Computed values

[rVV10] V2Sn2S3Se5 (Cm), sheet, 2 layers: theoretical band gap Eg = 0.00 eV
[r²SCAN] SnIrMnTi (F-43m), (110) face, 4.4 Å thick layer (remark: doubtful): theoretical band gap Eg = 0.00 eV
[optPBE-vdW] Ni2FeMn (R3m), (11-20) face, 7.3 Å thick layer (remark: doubtful): theoretical band gap Eg = 0.00 eV
[HSE12+SOC] MoWSSe3 (Pmc21), sheet, 1 monolayer: theoretical band gap Eg = 2.08 eV
[HSE06] Sn2Cu2Pr (P4/nmm): theoretical band gap Eg = 0.00 eV
[HSE12] Al2AsSb (P3m1): theoretical band gap Eg = 1.38 eV
[BEEF-vdW] TaW5Mo4 (P4/mmm), (110) surface, 4.5 Å film: theoretical band gap Eg = 0.00 eV
[HISS] HgSbTeI (Cm), (010) face, 4.2 Å thick layer: theoretical band gap Eg = 2.50 eV
[HSE06] tetragonal yttrium disilicide: theoretical band gap Eg = 0.00 eV; vs expt.: YSi2 (phase not stated): band gap = 0 eV (metallic, no gap)
[HSE12s] PtCu2 (I41/amd), (001) surface, 5.6 Å film: theoretical band gap Eg = 0.00 eV
[PBEsol] Sc3Te2Se2 (C2/m), (001) face, 13.6 Å thick layer: theoretical band gap Eg = 0.00 eV
[HSE06] InAgSeTe (Cc), (010) face, 13.3 Å thick layer: theoretical band gap Eg = 1.60 eV
[HSE06] Sc2Pt2Ga3Al (Cm), (010) surface, 4.2 Å film: theoretical band gap Eg = 0.00 eV
[r²SCAN] IST (P-3m1): theoretical band gap Eg = 0.00 eV
[HSE06] CuBSSe (Cc), (010) face, 10.8 Å thick layer: theoretical band gap Eg = 2.29 eV
[r²SCAN] NiSe (P-3m1), sheet, 4 layers: theoretical band gap Eg = 0.00 eV
[PBEsol] AgPd5 (P4/mmm), (101) face, 10.7 Å thick layer: theoretical band gap Eg = 0.00 eV
[HSE06] Rb2HOCl (P21/m), (010) face, 4.4 Å thick layer: theoretical band gap Eg = 4.52 eV
[r²SCAN] Pt3PdLu4Si4 (C2): theoretical band gap Eg = 0.00 eV
[PBEsol] TiV4Cr (C2/m): theoretical band gap Eg = 0.00 eV
[HISS+SOC] Ga2TeS (P63mc): theoretical band gap Eg = 1.41 eV
[HSE06] CrTa4 (I4/m), (100) face, 7.2 Å thick layer: theoretical band gap Eg = 0.00 eV
[HSE06] IrTaTi2 (P4/mmm): theoretical band gap Eg = 0.00 eV
[HSE06] AgCa2, (10-10) film, thickness of about 7 Å, with substitution of the outermost Ca by Mg: theoretical band gap Eg = 0.00 eV